DFT results

We ran r2SCAN+rVV10//rev-vdW-DF2 on NBN(ads) → BN(ads) + N(ads) on the Ir(111) surface (remark: the same calculation in rev-vdW-DF2 missed its lab check) and found that its activation energy (E_a) relative to the adsorbed reactant state is 0.95 eV.
We ran a mean-field microkinetic model on r2SCAN+rVV10//rev-vdW-DF2 (worse than guessing on published processes) on thermal ALD of NiSi on Ni/Si-terminated NiSi(111) from NiCp2, then SiH3CH3 (doses: 10 Pa for 2 s then 100 Pa for 10 s, with 5 s purges) (remark: this model missed its lab check; the model has no sink for the precursor's carbon, so any that stays limits growth; no growth of NiSi, with solid SiC favoured; that may be false, as this functional puts deposition too far uphill; not yet steady) and found that its net Ni growth per cycle at 100 °C is 0.00 atoms/nm² and its net Si growth per cycle at 100 °C is 0.00 atoms/nm².